PBEsol predicts that the BaPd4B(0 0 1) surface [Pnma, no. 62] (film thickness 17.9 Å) has a DOS near E_F (about ±0.2 eV) of 0.288 states/eV per atom. HSE06 predicts that a (001) film of TaMo (about 11 Å thick ({110} on the underlying cubic axes), with Nb for the outermost Ta) has a DOS near E_F (about ±0.2 eV) of 0.624 states/eV per atom. HISS+SOC predicts that the Sc2Zr2N3(0 0 1) surface [C2/m, no. 12] (film thickness 16.3 Å) has a DOS near E_F (about ±0.2 eV) of 0.314 states/eV per atom. HSE06 predicts that CoAuIn3 [P3m1, no. 156] has a DOS near E_F (about ±0.2 eV) of 0.236 states/eV per atom. HISS gives BaRh2In [P6_3/mmc, no. 194] a DOS near E_F (about ±0.2 eV) of 0.595 states/eV per atom. HSE06 gives the MnFe4Ni5(1 1 0) surface [P4/m, no. 83] (film thickness 11.7 Å) a DOS near E_F (about ±0.2 eV) of 0.311 states/eV per atom, a spin polarisation near the Fermi level of -28.55 % and a largest local spin magnetic moment μ_spin of 3.939 μ_B. PBEsol gives the V3PdCu(1 1 0) surface [I4mm, no. 107] (film thickness 4.2 Å) a DOS near E_F (about ±0.2 eV) of 1.099 states/eV per atom. r2SCAN+rVV10 gives Y5GeTe4 [I4/m, no. 87] a DOS near E_F (about ±0.2 eV) of 0.491 states/eV per atom.